{"compound": "In4AlGaP2Bi4", "space_group": "C222", "method": "r2SCAN", "mixing energy relative to In2GaPBi2 and In2AlPBi2 in the I-4m2 structure [meV/atom]": 0.812}